Simulation summary

otherwise hydrogen-terminated Si(001) 2x1 surface with rebonded SB-type steps, reaction SiHCl3(g) → SiCl3* + H* (dissociative adsorption) at the two atoms of the upper terrace's last dimer (bare Si and bare Si), cell cross-section 4.73 nm² parallel to the surface by r2SCAN+rVV10 -> product-state bond length of the newly formed Si–Si bond 2.33 Å, H-Si bond length of the newly formed bond in the product 1.49 Å